Computed values

crystal  symmetry  system  method  net Bader charge of manganese [e]  μ(Mn) [Bohr magnetons]  relaxation volume ΔV$_{rel}$ [Å³]  shortest Mn-C interatomic distance [Å]  shortest Mn-Nb interatomic distance [Å]
niobium(IV) carbide  Fm$\bar{3}$m  interstitial manganese  r2SCAN  0.60  1.48  16.8  1.92  2.32